Computed values

silicon, Cl_Si defect, q = +1 by r²SCAN (remark: rough, as its electronic state depends on the k-points; rough, as an atom is too loosely held to be harmonic; its structure depends on the supercell's size) → on-site IFC of Cl (softest axis) 1.1 eV/Å², on-site IFC of Cl (intermediate axis) 1.1 eV/Å², on-site force constant of Cl along the stiffest direction 4.0 eV/Å²